| crystal | symmetry | method | result |
|---|---|---|---|
| Pd5Bi6 | Immm | r²SCAN | average Bader volume per Pd atom 19.6 Å^3; average Bader volume per Bi atom 25.6 Å^3 |
| FeLaBaO₄ | Pnma | r2SCAN+U | average Bader volume per Ba atom 23.1 Å^3; average Bader volume per La atom 17.4 Å^3; average Bader volume per Fe atom 9.0 Å^3; average Bader volume per O atom 13.9 Å^3 |
| BaSrAu | I4mm | r2SCAN+rVV10 | average Bader volume per Ba atom 36.3 Å^3; average Bader volume per Sr atom 34.4 Å^3; average Bader volume per Au atom 42.4 Å^3 |
| WBa₂O₅ | Pnma | r²SCAN | average Bader volume per Ba atom 22.7 Å^3; average Bader volume per W atom 8.7 Å^3; average Bader volume per O atom 13.7 Å^3 |
| Ba4ScU3O12 | C2/m | r2SCAN+U | average Bader volume per Ba atom 23.8 Å^3; average Bader volume per Sc atom 8.9 Å^3; average Bader volume per U atom 15.9 Å^3; average Bader volume per O atom 14.8 Å^3 |
| C₁₄H₁₄CoN₂O₈ | P1̄ | r2SCAN+rVV10 | average Bader volume per N atom 9.8 Å^3; average Bader volume per H atom 4.0 Å^3; average Bader volume per Co atom 9.0 Å^3; average Bader volume per C atom 9.4 Å^3; average Bader volume per O atom 15.5 Å^3 |
| PtTi₆C₄ | Cmcm | r²SCAN | average Bader volume per Ti atom 9.0 Å^3; average Bader volume per Pt atom 25.4 Å^3; average Bader volume per C atom 13.2 Å^3 |
| NiCo₅Sc₂B₂ | P4/mbm | r²SCAN | average Bader volume per Sc atom 9.3 Å^3; average Bader volume per Co atom 12.2 Å^3; average Bader volume per Ni atom 12.6 Å^3; average Bader volume per B atom 8.4 Å^3 |
| Nb2Rh5Ga | Pbam | r²SCAN | average Bader volume per Nb atom 12.2 Å^3; average Bader volume per Rh atom 16.1 Å^3; average Bader volume per Ga atom 11.7 Å^3 |
| CrAgCs₂I₆ | Fm3̄m | r2SCAN+U+rVV10 | average Bader volume per Cs atom 39.2 Å^3; average Bader volume per Ag atom 19.8 Å^3; average Bader volume per Cr atom 12.1 Å^3; average Bader volume per I atom 44.9 Å^3 |
| CoSn4 | Ccce | r²SCAN | average Bader volume per Co atom 14.6 Å^3; average Bader volume per Sn atom 24.3 Å^3 |
| Rh₄SrAs₃ | P4/mmm | r²SCAN | average Bader volume per Sr atom 18.7 Å^3; average Bader volume per Rh atom 17.5 Å^3; average Bader volume per As atom 18.8 Å^3 |